Within DD-RSH-CAM, nitrogen at the tellurium position in ordered Mg0.75Cd0.25Te [P-43m, no. 215] (alloy with ordered site occupancies) is found to have a distance from the N atom to its nearest neighbour, Te (charge +3) of 2.06 Å, a displacement of the N atom from the lattice site (charge +3) of 0.97 Å, a distance from the N atom to its nearest neighbour, Mg (charge +1) of 2.08 Å, a displacement of the N atom from the lattice site (charge +1) of 1.27 Å, a distance from the N atom to its nearest neighbour, Mg (charge 0) of 2.04 Å and a displacement of the N atom from the lattice site (charge 0) of 0.65 Å.